{"compound": "BeP2", "space_group": "P21/c", "system": "(100) facet, 7.9 Å film", "method": "r2SCAN", "CBM depth below vacuum [eV]": 3.94}
{"compound": "ZrNiSi2", "space_group": "Cmcm", "method": "PBEsol", "incompressibility [GPa]": 171}
{"compound": "Ag2Al2SSe3", "space_group": "C2", "system": "(100) facet, 5.4 Å film", "method": "SCAN", "VBM depth below vacuum [eV]": 6.36}
{"compound": "LiScZrCoCu2Al3", "space_group": "Pm", "method": "PBEsol", "remark": "doubtful: the cell and its end members may not have kept one structure", "energy of mixing ΔE_mix (reference states: Sc2ZrCoCu2Al3 and Li2ZrCoCu2Al3, both in space group Amm2) [meV/atom]": 26.86}
{"compound": "Ca2PdZn7", "space_group": "C222", "system": "yttrium on the calcium site, 1 in 6", "method": "optB88-vdW", "remark": "doubtful", "DOS near EF (about ±0.4 eV) [states/eV per atom]": 0.426}
{"compound": "La2RuZn4", "space_group": "P4/nmm", "system": "(100) facet, 7.1 Å film", "method": "r2SCAN", "γ_surf [J/m2]": 1.04}
{"compound": "NiO2", "system": "sulfur on the oxygen site in a sheet, 1 in 24", "method": "HSEsol", "remark": "doubtful", "CBM depth below vacuum [eV]": 6.36}
{"compound": "BeAl2Te4", "space_group": "I-4", "system": "neutral aluminum monovacancy (site 2 of 2), 35-atom cell", "method": "PBEsol", "net spin magnetization integrated over the cell [Bohr magnetons]": 1, "largest on-site spin moment [Bohr magnetons]": 0.101}
{"compound": "NbCo5", "space_group": "Cmmm", "method": "r2SCAN", "cell parameter a [Å]": 3.564, "b [Å]": 11.02, "unit cell dimension c [Å]": 3.577, "crystallographic density Dx [g/cc]": 9.165, "mean nearest-neighbour distance [Å]": 2.459, "shortest interatomic distance [Å]": 2.422}
{"compound": "Ag5Sn", "space_group": "R32", "method": "MVS", "DOS near EF (about ±0.4 eV) [states/eV per atom]": 0.272}
{"compound": "SiGe3S4", "space_group": "Cm", "method": "r²SCAN+D3(BJ)-ATM", "remark": "doubtful: it includes the strain energy of another functional's geometry", "formation energy [eV atom⁻¹]": -0.38}
{"compound": "spinel Ni2GeO4", "system": "lead on the germanium site, 1 in 4", "method": "vdW-DF2", "substitutional energy [eV]": 2.07}
{"compound": "ferroelectric LiTaO3", "space_group": "R3c", "system": "Sc substituting for Ta, 1 in 14", "method": "revM11", "remark": "doubtful", "calculated largest energy gap near the Fermi level [eV]": 6.016, "lab value": "undoped LiTaO3 (R3c): band gap 4.7 eV"}
{"compound": "MgNb2Ir3", "space_group": "P4/mmm", "system": "neutral niobium antisite on the magnesium site, 24-atom cell", "method": "v2-sregTM", "DOS near EF (about ±0.4 eV) [states/eV per atom]": 0.701}
{"compound": "Zr3TaTe8", "space_group": "R-3m", "system": "ultrathin sheet, 1 layer", "method": "optPBE-vdW", "remark": "doubtful: it includes the strain energy of another functional's geometry", "formation energy [eV atom⁻¹]": -0.65}
{"compound": "YTaGe", "space_group": "P4/nmm", "method": "r2SCAN", "average volume per atom [A^3/atom]": 21.1}
{"compound": "La2Ni2Zn", "space_group": "Immm", "system": "(100) surface, 8.6 Å film", "method": "HSE06", "DOS near EF (about ±0.2 eV) [states/eV per atom]": 0.664}
{"compound": "TaAg4", "space_group": "I4/m", "method": "r²SCAN+SOC", "formation energy [eV atom⁻¹]": 0.41}
{"compound": "Cu14ZnGe", "space_group": "Amm2", "system": "neutral copper monovacancy (site 4 of 7), 48-atom cell, from the pure elements", "method": "PBEsol", "E_form [eV]": 1.12}
{"compound": "Fe10CoNi", "space_group": "P-1", "method": "SevenNet-0 (machine-learned potential)", "incompressibility [GPa]": 132}
{"compound": "Li8O2Br3Cl", "space_group": "Amm2", "method": "HSE06", "mean separation ⟨d⟩ between chlorine and its 9 closest neighbors [Å]": 2.750}
{"compound": "PbCdSeTe", "space_group": "P1", "system": "neutral lead antisite on the selenium site (next to 1 Cd and 2 Pb), 36-atom cell", "method": "HSE06", "calculated largest energy gap near the Fermi level [eV]": 0.247, "calculated occupied-unoccupied gap [eV]": 0.000}
{"compound": "Y2ZrAs3", "space_group": "I4/mmm", "system": "(001) facet, 16.8 Å film", "method": "r2SCAN", "E_vac − EF [eV]": 3.23}
{"compound": "Au4Pd3", "space_group": "Immm", "method": "HSE06", "DOS near EF (about ±0.4 eV) [states/eV per atom]": 0.316}
{"compound": "Sb2S2Te", "space_group": "R-3m", "method": "rMS-RPBEl", "calculated Eg [eV]": 0.93}
{"compound": "Mg3Hf3Zr", "space_group": "P63/m", "method": "HSE06", "remark": "doubtful: it includes the strain energy of another functional's geometry", "formation energy [eV atom⁻¹]": 0.10}
{"compound": "Zr2TaSe5Te", "space_group": "P1", "method": "r²SCAN+rVV10", "DOS near EF (about ±0.4 eV) [states/eV per atom]": 0.340}
{"compound": "YScAs2O8", "space_group": "I-4m2", "system": "neutral hydrogen in an interstitial position, 36-atom cell, from the pure elements", "method": "LDA", "remark": "doubtful: it includes the strain energy of another functional's geometry", "E_form [eV]": 0.72}
{"compound": "Ca6AuSb2", "system": "thin (10-10)-oriented layer, about 14 Å thick (on the ordered crystal's own axes)", "method": "v2-sregTM", "DOS near EF (about ±0.2 eV) [states/eV per atom]": 0.343}
{"compound": "La2Pd2Au3", "space_group": "C2/m", "system": "neutral palladium monovacancy, 28-atom cell", "method": "PBEsol", "DOS near EF (about ±0.4 eV) [states/eV per atom]": 0.516}
{"compound": "Pb7HgTe8", "space_group": "Pmmm", "system": "neutral Pb vacancy (site 2 of 4), 32-atom cell", "method": "r2SCAN", "average nearest-neighbor outward relaxation at the defect site [Å]": 0.001, "largest atomic shift in the host crystal [Å]": 0.182}
{"compound": "Ga2BN2P", "space_group": "Imm2", "system": "(100) facet, 4.8 Å film", "method": "HSE06", "mean nearest-neighbour distance [Å]": 1.726, "vertical distance between the film's topmost and bottommost nuclei [Å]": 3.763, "shortest interatomic distance [Å]": 1.440}